With HSE06 (relaxed in HSE06), we obtain for amorphous indium scandium oxide (In:Sc = 5:1 in atomic ratio) with interstitial hydrogen (remark: a learned potential made the glass; not checked against measurements; some of its traps are shallow in r2SCAN, and may ionise in a larger cell) a s.d. over sites of ΔE(hydride → OH next to two trapped electrons) for q = -1 of 0.47 eV. With HSE06, we obtain for amorphous tin zinc oxide (Sn:Zn = 1:1 in atomic ratio) with interstitial hydrogen (remark: a learned potential made the glass; not checked against measurements; some of its traps are shallow in r2SCAN, and may ionise in a larger cell) a s.d. over sites of ΔE(hydride → OH next to two trapped electrons) for q = -1 of 0.32 eV.